According to r2SCAN+rVV10, the reaction Ge-S + NH3 → Ge-NH2 + H-S of one molecule with one Ge-S bond in GeS$_{2}$ in non-crystalline form (at one 2.15 Å bond picked for a low transition state, with the attacked Ge bonded to 3 S, and the leaving S to 2 Ge at an angle of 105° to the bond, at the transition state) (remark: a learned potential made the glass; the highest of 2 saddles) has a magnitude of the imaginary frequency with all other glass atoms fixed of 794 1/cm, an interatomic distance from the attacked Ge center to the leaving-group S of 2.36 Å, a distance of the molecule's nitrogen atom from the attacked germanium atom of 1.88 Å, a r(N_mol···H_transferred) of 1.63 Å and a leaving S–transferred H separation of 1.49 Å.